First-principles data

crystal	system	theory	remark	log10 of the equilibrium fractional coverage by the intact molecule, ignoring reactions (250 °C)
amorphous HfO2 with 6.7 OH/nm²	HfCl4 adsorbed on a full inhibitor layer of p-toluidine (bound by toluidine + OH* → C7H8N* + H2O; 4.2 per nm²), at a gas pressure of 10 Pa, in a 1.19 nm² simulation cell	transition-state theory on rev-vdW-DF2//r2SCAN+rVV10	not checked against measurements; one patch of a glass that a learned potential made; with estimated vibrations	-10.1